Calculated properties

solid Zr(C13H14)(OMe)(Me) (C13H14 has SMILES CC(C)(c1ccc[cH-]1)c1ccc[cH-]1) (molecular solid crystallizing in P21/c, primitive cell containing 4 formula units) was studied in rev-vdW-DF2 (remark: this method missed its lab check on differences between like compounds), where its ZPE(gas) − ZPE(crystal) equals -3.3 kJ mol⁻¹. solid Hg(SiMe3)2 (molecular crystal, space group Ccce, 4 formula units per primitive cell) was studied in rev-vdW-DF2 (remark: this method missed its lab check on differences between like compounds), where its ZPE(gas) − ZPE(crystal) equals -2.5 kJ mol⁻¹. Within rev-vdW-DF2, solid Pd(C7H5O2)2 (C7H5O2 has SMILES O=c1cccccc1[O-]) (molecular crystal, space group P21/c, 4 formula units per primitive cell) (remark: this method missed its lab check on differences between like compounds) is found to have a ZPE(gas) − ZPE(crystal) of -3.4 kJ mol⁻¹. solid Co(hfac)2(H2O)2 (molecular solid crystallizing in C2/c, primitive cell containing 2 formula units) was studied in rev-vdW-DF2 (remark: this method missed its lab check on differences between like compounds; the crystal has an imaginary mode), where its ZPE(gas) − ZPE(crystal) equals -6.7 kJ mol⁻¹. solid Tl(acac) (molecular crystal, space group Iba2, 4 formula units per primitive cell) was studied in rev-vdW-DF2 (remark: this method missed its lab check on differences between like compounds), where its ZPE(gas) − ZPE(crystal) equals -2.9 kJ mol⁻¹. Within rev-vdW-DF2, solid Cr(C8H12BN)(CO)3 (C8H12BN has SMILES C1=CB2CCCCN2C=C1) (molecular crystal, space group P21/c, 4 formula units per primitive cell) (remark: this method missed its lab check on differences between like compounds) is found to have a ZPE(gas) − ZPE(crystal) of -3.9 kJ mol⁻¹. Within rev-vdW-DF2, the sublimation In2(C5H9O2)2(C4H9)4(s) → In2(C5H9O2)2(C4H9)4(g) (C5H9O2 has SMILES [O-]CC1CCCO1, C4H9 has SMILES [CH2-]C(C)C) (1-formula-unit primitive cell of a hypothetical P-1 molecular crystal, packed as in the analogous Al compound) (remark: this method missed its lab check on differences between like compounds) is found to have a ZPE(gas) − ZPE(crystal) of -3.7 kJ mol⁻¹. Within rev-vdW-DF2, Cr(C5H5)(CO)3H in the solid state (molecular solid crystallizing in P21/c, primitive cell containing 4 formula units) (remark: this method missed its lab check on differences between like compounds) is found to have a ZPE(gas) − ZPE(crystal) of -2.2 kJ mol⁻¹.